Calculated properties

Compound; Symmetry; Functional; Result; experiment
Hg4Zr11N10; P-3m1; r2SCAN; "elongation of the Wulff shape 1; ECS flatness 4.35; relative area of the most exposed facet family in the Wulff construction 70 %; weighted surface energy of the Wulff shape 0.76 J m-2; formation energy of a 5 nm nanoparticle -1.435 eV per atom; equilibrium crystal shape (ECS) sphericity Ψ 0.63"; -
Zr2SiAs3; P-4m2; r2SCAN; "elongation of the Wulff shape 1; ECS flatness 1.38; relative area of the most exposed facet family in the Wulff construction 30 %; weighted surface energy of the Wulff shape 1.08 J m-2; formation energy of a 5 nm nanoparticle -0.734 eV per atom; equilibrium crystal shape (ECS) sphericity Ψ 0.92"; -
Ba2OsO6; C2/m; r2SCAN; "elongation of the Wulff shape 1.2; ECS flatness 1.02; relative area of the most exposed facet family in the Wulff construction 39 %; weighted surface energy of the Wulff shape 0.31 J m-2; formation energy of a 5 nm nanoparticle -2.041 eV per atom; equilibrium crystal shape (ECS) sphericity Ψ 0.89"; -
Sr7Sn10As12; C2/m; r2SCAN+rVV10; "elongation of the Wulff shape 1.02; ECS flatness 1.52; relative area of the most exposed facet family in the Wulff construction 34 %; weighted surface energy of the Wulff shape 0.48 J m-2; formation energy of a 5 nm nanoparticle -0.633 eV per atom; equilibrium crystal shape (ECS) sphericity Ψ 0.84"; -
Y6TaO12; R-3; r2SCAN; "elongation of the Wulff shape 1; ECS flatness 1; relative area of the most exposed facet family in the Wulff construction 73 %; weighted surface energy of the Wulff shape 0.91 J m-2; formation energy of a 5 nm nanoparticle -3.547 eV per atom; equilibrium crystal shape (ECS) sphericity Ψ 0.85"; -
orthorhombic yttrium tungstate; Pbcn; r2SCAN; "elongation of the Wulff shape 1.07; ECS flatness 1.35; relative area of the most exposed facet family in the Wulff construction 33 %; weighted surface energy of the Wulff shape 0.55 J m-2; formation energy of a 5 nm nanoparticle -2.751 eV per atom; equilibrium crystal shape (ECS) sphericity Ψ 0.88"; -
Hf2ZrPbB5; Cmcm; r2SCAN; "elongation of the Wulff shape 1.12; ECS flatness 7.98; relative area of the most exposed facet family in the Wulff construction 82 %; weighted surface energy of the Wulff shape 0.62 J m-2; equilibrium crystal shape (ECS) sphericity Ψ 0.48"; -
Ba2Zn3Ga5; P-4m2; r2SCAN+rVV10; "elongation of the Wulff shape 1.04; ECS flatness 1; weighted surface energy of the Wulff shape 0.90 J m-2; formation energy of a 5 nm nanoparticle -0.257 eV per atom; equilibrium crystal shape (ECS) sphericity Ψ 0.95"; -
RbHf4N5; P-6m2; r2SCAN; "elongation of the Wulff shape 1; relative area of the most exposed facet family in the Wulff construction 72 %; equilibrium crystal shape (ECS) sphericity Ψ 0.62"; -
CaNbO3; Pnma; r2SCAN; "elongation of the Wulff shape 1.03; ECS flatness 1.08; relative area of the most exposed facet family in the Wulff construction 19 %; weighted surface energy of the Wulff shape 1.37 J m-2; formation energy of a 5 nm nanoparticle -2.929 eV per atom; equilibrium crystal shape (ECS) sphericity Ψ 0.96"; -
zinc-blende AlP; F-43m; r2SCAN+rVV10; "elongation of the Wulff shape 1; ECS flatness 1; relative area of the most exposed facet family in the Wulff construction 99 %; weighted surface energy of the Wulff shape 1.17 J m-2; formation energy of a 5 nm nanoparticle -0.531 eV per atom; equilibrium crystal shape (ECS) sphericity Ψ 0.91"; -
Ca6Ga2O; P21/c; r2SCAN; "elongation of the Wulff shape 1.01; ECS flatness 1.11; relative area of the most exposed facet family in the Wulff construction 30 %; weighted surface energy of the Wulff shape 0.60 J m-2; formation energy of a 5 nm nanoparticle -0.808 eV per atom; equilibrium crystal shape (ECS) sphericity Ψ 0.92"; -
Y4TaN5; I4; r2SCAN+rVV10; "elongation of the Wulff shape 1; ECS flatness 1.06; relative area of the most exposed facet family in the Wulff construction 60 %; weighted surface energy of the Wulff shape 1.44 J m-2; formation energy of a 5 nm nanoparticle -1.678 eV per atom; equilibrium crystal shape (ECS) sphericity Ψ 0.84"; -
Ca5Ir2ICl; R3m; r2SCAN; "elongation of the Wulff shape 1; ECS flatness 2.21; relative area of the most exposed facet family in the Wulff construction 41 %; weighted surface energy of the Wulff shape 0.36 J m-2; formation energy of a 5 nm nanoparticle -0.696 eV per atom; equilibrium crystal shape (ECS) sphericity Ψ 0.84"; -
face-centered cubic nickel; -; r2SCAN; "elongation of the Wulff shape 1; ECS flatness 1; weighted surface energy of the Wulff shape 2.27 J m-2; formation energy of a 5 nm nanoparticle 0.191 eV per atom; equilibrium crystal shape (ECS) sphericity Ψ 0.93"; mean surface energy = 1.81 J/m² (solid at melting point)
Sc5As4Se; Immm; r2SCAN+rVV10; "elongation of the Wulff shape 1.01; ECS flatness 1; weighted surface energy of the Wulff shape 0.87 J m-2; formation energy of a 5 nm nanoparticle -1.539 eV per atom; equilibrium crystal shape (ECS) sphericity Ψ 0.81"; -
Fe6GaSb3; R3m; r2SCAN; "elongation of the Wulff shape 1; ECS flatness 1.44; relative area of the most exposed facet family in the Wulff construction 52 %; weighted surface energy of the Wulff shape 0.72 J m-2; formation energy of a 5 nm nanoparticle 0.162 eV per atom; equilibrium crystal shape (ECS) sphericity Ψ 0.86"; -
KHf20HTe8; P1; r2SCAN+rVV10; "elongation of the Wulff shape 1; ECS flatness 5.58; relative area of the most exposed facet family in the Wulff construction 75 %; weighted surface energy of the Wulff shape 0.54 J m-2; formation energy of a 5 nm nanoparticle -0.336 eV per atom; equilibrium crystal shape (ECS) sphericity Ψ 0.58"; -
Sr2Nb5O9; P4/mmm; r2SCAN; "elongation of the Wulff shape 1; ECS flatness 1.15; relative area of the most exposed facet family in the Wulff construction 41 %; weighted surface energy of the Wulff shape 1.37 J m-2; formation energy of a 5 nm nanoparticle -2.641 eV per atom; equilibrium crystal shape (ECS) sphericity Ψ 0.89"; -
KNa2LaPd6B2; R-3m; r2SCAN; "elongation of the Wulff shape 1; ECS flatness 3.28; relative area of the most exposed facet family in the Wulff construction 62 %; weighted surface energy of the Wulff shape 0.38 J m-2; formation energy of a 5 nm nanoparticle -0.258 eV per atom; equilibrium crystal shape (ECS) sphericity Ψ 0.70"; -
orthorhombic perovskite calcium iridate; -; r2SCAN; "elongation of the Wulff shape 1.04; ECS flatness 1.07; relative area of the most exposed facet family in the Wulff construction 29 %; weighted surface energy of the Wulff shape 1.43 J m-2; formation energy of a 5 nm nanoparticle -1.731 eV per atom; equilibrium crystal shape (ECS) sphericity Ψ 0.94"; -
K2NiF4-type Sr2MoO4; -; r2SCAN; "elongation of the Wulff shape 1; ECS flatness 1.18; relative area of the most exposed facet family in the Wulff construction 33 %; weighted surface energy of the Wulff shape 1.07 J m-2; formation energy of a 5 nm nanoparticle -2.621 eV per atom; equilibrium crystal shape (ECS) sphericity Ψ 0.91"; -
Cu2SnTe3; Imm2; r2SCAN+rVV10; "elongation of the Wulff shape 1.02; ECS flatness 1.01; relative area of the most exposed facet family in the Wulff construction 33 %; weighted surface energy of the Wulff shape 0.45 J m-2; formation energy of a 5 nm nanoparticle -0.049 eV per atom; equilibrium crystal shape (ECS) sphericity Ψ 0.94"; -
Ba4Nb6O13; I4mm; r2SCAN; "elongation of the Wulff shape 1; ECS flatness 2.04; relative area of the most exposed facet family in the Wulff construction 49 %; weighted surface energy of the Wulff shape 0.91 J m-2; formation energy of a 5 nm nanoparticle -2.755 eV per atom; equilibrium crystal shape (ECS) sphericity Ψ 0.80"; -
Ba2Cu2O3; C2/m; r2SCAN; "elongation of the Wulff shape 1.48; ECS flatness 1.04; relative area of the most exposed facet family in the Wulff construction 56 %; weighted surface energy of the Wulff shape 0.47 J m-2; formation energy of a 5 nm nanoparticle -1.749 eV per atom; equilibrium crystal shape (ECS) sphericity Ψ 0.87"; -
KTi3N4; P63/mmc; r2SCAN; "elongation of the Wulff shape 1; ECS flatness 2.33; relative area of the most exposed facet family in the Wulff construction 56 %; weighted surface energy of the Wulff shape 0.96 J m-2; formation energy of a 5 nm nanoparticle -1.429 eV per atom"; -
CsRbBa3IrTa3O13; Cmcm; r2SCAN+rVV10; "elongation of the Wulff shape 1.02; ECS flatness 4.01; relative area of the most exposed facet family in the Wulff construction 69 %; weighted surface energy of the Wulff shape 0.60 J m-2; formation energy of a 5 nm nanoparticle -2.753 eV per atom"; -
NbMoInB2; Pmmn; r2SCAN+rVV10; "elongation of the Wulff shape 1.07; ECS flatness 4.55; relative area of the most exposed facet family in the Wulff construction 71 %; weighted surface energy of the Wulff shape 1.01 J m-2; formation energy of a 5 nm nanoparticle -0.378 eV per atom; equilibrium crystal shape (ECS) sphericity Ψ 0.62"; -
Ti4MoB2HTe; P4/mbm; r2SCAN; "elongation of the Wulff shape 1; ECS flatness 2.77; relative area of the most exposed facet family in the Wulff construction 56 %; weighted surface energy of the Wulff shape 1.25 J m-2; formation energy of a 5 nm nanoparticle -0.445 eV per atom; equilibrium crystal shape (ECS) sphericity Ψ 0.79"; -
ordered Cs0.5Li0.5Ni6SbO9; P-1; r2SCAN+U; "elongation of the Wulff shape 1.13; ECS flatness 3.2; relative area of the most exposed facet family in the Wulff construction 63 %; weighted surface energy of the Wulff shape 0.64 J m-2; formation energy of a 5 nm nanoparticle -1.315 eV per atom; equilibrium crystal shape (ECS) sphericity Ψ 0.69"; -
HfZrO4; P-1; r2SCAN; "elongation of the Wulff shape 1.06; ECS flatness 1.12; relative area of the most exposed facet family in the Wulff construction 26 %; weighted surface energy of the Wulff shape 1.33 J m-2; formation energy of a 5 nm nanoparticle -3.640 eV per atom; equilibrium crystal shape (ECS) sphericity Ψ 0.88"; -
Sr2Pt2Al; P21/c; r2SCAN; "elongation of the Wulff shape 1.17; ECS flatness 1.03; relative area of the most exposed facet family in the Wulff construction 20 %; weighted surface energy of the Wulff shape 0.86 J m-2; formation energy of a 5 nm nanoparticle -0.801 eV per atom; equilibrium crystal shape (ECS) sphericity Ψ 0.95"; -